First-principles data

r²SCAN predicts that Ti₃Ta₂NbRu₆ (space group P3̄m1) has a cell length a of 4.401 Å and a lattice parameter c of 10.79 Å.
r²SCAN gives YB₆ (yttrium hexaboride) (space group Pm3̄m) a cell length a of 4.089 Å, a density of 3.735 g/cm³, an average nearest-neighbor distance ⟨d_NN⟩ of 1.824 Å and a smallest interatomic separation of 1.627 Å. Experimentally, it has a = 4.113 Å (cubic, CsCl type) and a density of 3.72 g/cm³ (cubic).
r²SCAN predicts that Sb substituting for Sn (next to 2 S and 4 Se) in Pb3Sn2S4Se (space group I4mm) (1 in 10) has a cell length a of 4.206 Å, a lattice parameter c of 30.15 Å, an average distance from the dopant site to its 6 nearest neighbors of 2.913 Å and a relative change in volume per atom of -0.248 %.
r²SCAN predicts that paraelectric SnPS₃ has a cell length a of 6.572 Å, a lattice parameter b of 7.650 Å and a lattice parameter c of 11.52 Å.
r²SCAN predicts that Cd at the Al position in Y₃AlC₃ (space group Pmma) (substituted fraction x = 1/4) has a cell length a of 7.072 Å, a lattice parameter b of 3.575 Å, a lattice parameter c of 10.07 Å, an average distance from the impurity site to its closest neighbour of 2.301 Å and a relative change in volume per atom of 1.087 %.
HSE predicts that Ir at the Al position in zinc aluminate spinel (substituted fraction x = 1/8) has a cell length a of 8.145 Å, an average distance from the dopant site to its 6 nearest neighbors of 2.047 Å and a relative change in volume per atom of 2.368 %.
r²SCAN gives AgNi₅Se₈ (space group I4̄m2) a cell length a of 7.168 Å and a lattice parameter c of 10.14 Å.
r²SCAN predicts that Au at the Mo position in A15 Mo₃Ir (substituted fraction x = 1/24) has a cell length a of 4.975 Å, an average distance from the dopant site to its 14 nearest neighbors of 2.891 Å and a relative change in volume per atom of 0.452 %.